* atomic H adsorbed on Ru(0001) precovered with 1.9 chd per nm², 1.59 nm² cell, chd: 1,3-cyclohexadiene: rev-vdW-DF2 (remark: this method missed its lab check on clean surfaces) energy of formation from H2(g) -0.58 eV
* H/Ir(111) (EtCp precoverage 1.9 nm⁻²), 1.61 nm² cell: r2SCAN+rVV10//rev-vdW-DF2 (remark: the same calculation in rev-vdW-DF2 missed its lab check on clean surfaces) energy of formation from H2(g) -0.43 eV